Crystal	System	Functional	Remark	Result
an extra Co atom in amorphous Y2Si2O7	charge +2, mean over cells' lowest sites	r2SCAN meta-GGA	a learned potential made the glass	Bader charge of Co 1.31 e; net spin moment 3 μB
amorphous Ge2As3Se5 with one added Co atom	charge +1, mean over cells	r2SCAN meta-GGA	a learned potential made the glass	Bader charge of Co (at the transition state of migration) 0.51 e; net spin moment (at the transition state of migration) 2 μB; distance from Co to its nearest atom (at the transition state of migration) 2.29 Å; strain energy of the glass (at the transition state of migration) 0.56 eV
Si(100)-(2×1):H,OH with one of each on every dimer and all OH along the same edge of the row	Co atom (in C3HCoNO4; bonded to 3 C and N, and to Si of the surface) of reacted Co(CO)3(NO) (turned into C3HCoNO4 (with H from the slab, on Si)), coverage 0.85 per nm²	r2SCAN on r2SCAN+rVV10 geometries	the surface is metastable, as it has a lower form; other products may be lower	Bader charge of Co (ground state) 0.36 e; Bader charge of Co (with the core hole, counting its charge) 0.26 e; adsorbate's gain of Bader electrons with the core hole (which overstates the charge transfer) 0.42